DFT results

Q: What does DFT-r2SCAN give for SrCu3Ge2 [C2/m]?
A: The volume-normalized absorption cross section of a small nanosphere in water (400–700 nm) is 22 μm²/μm³ and the volume-normalized absorption cross section of a small nanosphere in water (700–1350 nm) is 6.6 μm²/μm³.